Calculated properties

According to MACE-MPA-0 (machine-learned potential), LaAuCu$_{4}$ (F-43m) has a lowest optical phonon at the zone centre (negative if imaginary) of 67.35 cm⁻¹. At the rVV10 level, BiSb$_{3}$P$_{4}$Te$_{4}$ (P1) shows a lowest optical phonon at the zone centre (negative if imaginary) of 23.27 cm⁻¹. At the PET-OMat-S+D3(BJ) (machine-learned potential) level, CTe$_{2}$ (Pbcn) shows a lowest optical phonon at the zone centre (negative if imaginary) of 18.82 cm⁻¹. According to PET-OMat-S (machine-learned potential), a sheet of SnSiS2Se2 has a lowest optical phonon at the zone centre (negative if imaginary) of 93.04 cm⁻¹. At the CHGNet 0.3.0 (machine-learned potential) level, Fe3UB2 (P6/mmm) ((0001) in-plane biaxial strain of +4.5%, no out-of-plane cell relaxation) shows a lowest optical phonon at the zone centre (negative if imaginary) of -225.9 cm⁻¹. At the r2SCAN+D3(BJ) level, C$_{10}$H$_{10}$Cl$_{4}$N$_{2}$Pt (C2/m) (at 1 gigapascals) shows a lowest optical phonon at the zone centre (negative if imaginary) of 53.28 cm⁻¹. At the PBEsol level, FrAg$_{2}$CuSe$_{2}$ (C2/m) shows a lowest optical phonon at the zone centre (negative if imaginary) of 40.42 cm⁻¹. At the HSE06 level, Au2CuGe4 (R-3m) shows a lowest optical phonon at the zone centre (negative if imaginary) of 22.59 cm⁻¹.